Computed values

## YCu4Au [F-43m]
r²SCAN results
density: 10.16 g/cm³
energy above competing phases: -11 meV/atom
cohesive energy: 4.19 eV/atom
states at Fermi level: 0.56 per eV per atom

## BaCu2O4 [P4/mnc]
r2SCAN+U results
density: 4.95 g/cm³
energy above competing phases: 56 meV/atom

## PtZn2Al4 [Cmcm]
r²SCAN results
density: 6.63 g/cm³
energy above competing phases: 106 meV/atom
cohesive energy: 3.62 eV/atom
states at Fermi level: 0.25 per eV per atom

## K2AlBrCl4 [Pbcm]
r2SCAN+rVV10 results
density: 2.16 g/cm³
energy above competing phases: 51 meV/atom
cohesive energy: 3.55 eV/atom